Calculations on rhombohedral yttrium orthoaluminate (space group R32) with DFT-PBE yield an εs of 18.9. Experiment gives YAlO3 (Pnma) a static permittivity of 16 (300 K, at 10 GHz).
Calculations on orthorhombic CLi (space group Immm) with DFT-PBEsol yield an εs of 6.2.
Calculations on rhombohedral Al2AsP (space group R3m) with DFT-PBEsol yield an εs of 11.0.
Calculations on rhombohedral scandium aluminate (space group R3c) with DFT-PBEsol yield an εs of 15.4.
Calculations on monoclinic Co2InLi3O6 (space group C2/m) with DFT-PBEsol (remark: doubtful) yield an εs of 29.2.
Calculations on monoclinic AlN2Sc (space group Cm) with DFT-PBE yield an εs of 12.9.
With DFT-PBE, we obtain for half-Heusler CoSbZr (space group F-43m) (remark: doubtful) an εs of 28.0.
With DFT-PBEsol, we obtain for orthorhombic Cs2Pt3S4 (space group Fmmm) an εs of 9.8.
Calculations on ZrCl4 (space group P2/c) with PBE+D3(BJ) yield an εs of 6.1.
Calculations on tetragonal STeZn2 (space group P-4m2) with DFT-r2SCAN yield an εs of 10.0.
With DFT-PBEsol, we obtain for YScTa2O8 (space group P2) an εs of 23.4.
Calculations on trigonal AlAsGa2P2 (space group P3m1) with DFT-PBE (remark: doubtful) yield an εs of 13.0.
With DFT-PBEsol, we obtain for trigonal Al3As3Ga3PSb2 (space group P31m) (remark: doubtful) an εs of 13.9.
Calculations on monoclinic GeHfO8TiZr (space group P2) with DFT-PBEsol yield an εs of 17.3.
Calculations on NaLiTaNbO6 (space group R3) with DFT-PBE yield an εs of 46.7.
With DFT-PBEsol, we obtain for trigonal InN3ScY (space group P3m1) an εs of 44.9.
With DFT-PBEsol, we obtain for tetragonal CsF2Rb (space group P4/mmm) an εs of 9.9.
Calculations on cubic Al4As3P (space group P-43m) with revPBE+D3(BJ) yield an εs of 10.7.
With DFT-PBEsol, we obtain for rhombohedral InO3Sc (space group R3c) an εs of 16.5.
Calculations on monoclinic hafnium titanate (space group P21) with DFT-PBEsol yield an εs of 25.7. Experiment gives HfTiO4 (Pbcn) a static permittivity of 33.3 (ceramic, quenched (high) form).
Calculations on monoclinic N4Si2Sn (space group Pm) with DFT-r2SCAN yield an εs of 10.1.
Calculations on tetragonal CaF4Mg (space group P4/mmm) with DFT-PBEsol yield an εs of 10.8.
With DFT-PBEsol, we obtain for rhombohedral AlGaIn2O6 (space group R3) an εs of 13.9.
Calculations on monoclinic HfS4Zr (space group Pc) with DFT-r2SCAN yield an εs of 22.4.
With PBE+D3(BJ), we obtain for trigonal Ge2S3Se3Sn (space group P31m) (remark: doubtful) an εs of 21.8.
Calculations on orthorhombic RuSeTe (space group Pmn21) with DFT-PBE (remark: doubtful) yield an εs of 27.2.
With DFT-PBE, we obtain for rocksalt sodium hydride an εs of 10.1.
With DFT-PBE, we obtain for tetragonal AgCuI4Na2 (space group P-42m) an εs of 5.8.
With DFT-PBE, we obtain for MgSnO2 (space group P21/m) an εs of 10.1.
With DFT-PBEsol, we obtain for geikielite (magnesium titanate) (space group R-3) an εs of 18.7. As measured, it has a static permittivity of 17.5 (298 K).
With DFT-PBEsol, we obtain for InAlN2 (space group Pmn21) (remark: doubtful) an εs of 11.1.
Calculations on tetragonal CdGaInSe4 (space group I-4) with DFT-PBEsol (remark: doubtful) yield an εs of 11.6.